Within HSE06 hybrid DFT, a Si vacancy with 3 N in place of 3 C beside it near the interface of nitrided SiO2 on the polar faces of 4H-SiC (3.2 Å into the 4H-SiC from interface 1, the Si face, (0001), of 4H-SiC against nitrided SiO2) (remark: one site in one model; this method missed its lab check) is found to have an ε(+1/0) − E$_{VBM}$, 4H-SiC of 1.49 eV and an ε(0/-1) − E$_{VBM}$, 4H-SiC of 1.56 eV.

Within TASK, a near-interface Si_C defect in Al$_{2}$O$_{3}$/4H-SiC(0001) (d = 0.5 Å into 4H-SiC at interface 2 (C face (000$\bar{1}$) facing Al$_{2}$O$_{3}$), bonds to 1 O + 3 Si) (remark: one site in one model; a metastable level in HSE06; involves a charge that breaks a bond of the interface's own; not converged with the cell's size; the same calculation in HSE06 missed its lab check) is found to have an ε(0/-1) − E$_{VBM}$, 4H-SiC of 0.98 eV and an ε(-1/-2) − E$_{VBM}$, 4H-SiC of 1.00 eV.